Calculated properties

CCSD(T)//ωB97X-D3(BJ) gives the NBr + Br⁻ channel of DEA to gaseous NBr2 (remark: not checked against measurements) a minimum energy thermochemically required for the reaction at 0 K of -1.74 eV.

ωB97M-V//ωB97X-D3(BJ) gives gas-phase fragmentation of the Mo(C2H4)(CO)⁻ anion to Mo(CO)⁻ and neutral C2H4 (remark: not checked against measurements; a ground state's spin is unsure; spin-contaminated) an energy of dissociation at 0 K of 1.35 eV.

r2SCAN-D4//ωB97X-D3(BJ) predicts that the gas-phase dissociative ionization e⁻ + TaO(OMe)3 → TaO(OMe)2⁺ + OCH3 + 2 e⁻ (remark: not checked against measurements) has a minimum energy thermochemically required for the reaction at 0 K of 11.99 eV.

r2SCAN meta-GGA predicts that interstitial H at the Σ5 (210)[001] symmetric tilt grain boundary in fluorite NiSi2 (most stable site, one solute atom per 1.30 nm²) has a shortest H-Ni distance from the solute of 1.61 Å, a shortest H-Si distance from the solute of 1.63 Å, a net atomic charge of the H solute (Bader) of -0.55 e and a Voronoi atomic volume of segregated H of 11.1 Å³.